Simulation summary

Task: estimate the AM05 result for MgLaLuO4 (Aem2) (remark: doubtful: it includes the strain energy of another functional's geometry).
Answer: ΔH_f -3.18 eV/atom

Task: estimate the BEEF-vdW result for Y4PdAu2Zn (R-3m).
Answer: mean atomic volume 23.2 Å3/atom

Task: estimate the GFN1-xTB (tight binding) result for BiSe2 (P-1) (under 2 GPa).
Answer: mean atomic volume 23.8 Å3/atom

Q: What does DFT (PBEsol) give for MoCrPt6 (P4/mmm) (+3% biaxial strain in the (100) plane, other dimensions held)?
A: The average nearest-neighbour interatomic distance is 2.775 Å, the shortest Pt nearest-neighbour distance is 2.767 Å and the distance from platinum to the furthest atom in its first coordination sphere is 2.868 Å.

Task: estimate the r²SCAN+D3(BJ) result for CS2 (Cmce) (under 1 GPa) (remark: doubtful).
Answer: harmonic mean of the directional hole effective masses 0.985 m₀

Q: What does r²SCAN+D3(BJ) give for Ga4TeSe2S (P3m1)?
A: The m_e* is 0.17 m₀.

Task: estimate the DFT (r2SCAN) result for BaB6 (Pm-3m).
Answer: bulk modulus 149 GPa

Q: What does hybrid DFT (HSE06) give for CaB6 (Pm-3m)?
A: The Hill-averaged Poisson ratio is 0.254, the longitudinal wave velocity of the polycrystalline aggregate is 10.62 km s⁻¹, the polycrystalline shear wave velocity is 6.095 km s⁻¹ and the Debye temperature from elastic constants is 932.5 K.
When CaB6 (Pm-3m) is measured, the Debye temperature is 700 K (diffraction, x-ray).

Q: What does r²SCAN+rVV10 give for VSn2PtTe8 (P3m1)?
A: The DOS near E_F (about ±0.4 eV) is 0.559 states/eV per atom, the spin polarization near the Fermi level is 32.36 % and the largest single-site spin moment (m_max) is 2.051 Bohr magnetons.

Q: What does PET-OMat-S (machine-learned potential) give for MnMoFe2As4 (Pm)?
A: The ΔH_f is -0.20 eV/atom.

Task: estimate the DFT-LDA result for LiKPb2Cl6 (R3).
Answer: mean atomic volume 26.8 Å3/atom

Task: estimate the WC result for perovskite KZnF3 (Pm-3m) (+2.4% biaxial strain in (110), no Poisson relaxation).
Answer: m_e* 0.44 m₀

Q: What does DFT (r2SCAN) give for IrPtPdSi3 (P4mm) (under 20 GPa)?
A: The a is 2.789 Å, the lattice constant c is 9.851 Å, the crystal density is 12.52 g/cm^3, the average nearest-neighbour interatomic distance is 2.556 Å and the mean bond length between the Ir site and its 8 nearest neighbours is 2.541 Å.

Q: What does hybrid DFT (HSE06) give for Fe3Al4 (I4/mmm)?
A: The magnetic moment per atom is 1.00 Bohr magnetons per atom.

Task: estimate the r²SCAN+rVV10 result for LaAu6Si2 (P4/mmm) ((001)-plane biaxial strain: -0.8%).
Answer: mean atomic volume 18.4 Å3/atom

Q: What does DFT (PBEsol) give for LaAu2Cu2 (I4/mmm)?
A: The lowest Γ-point phonon frequency excluding acoustic modes (imaginary reported as negative) is 47.33 cm⁻¹.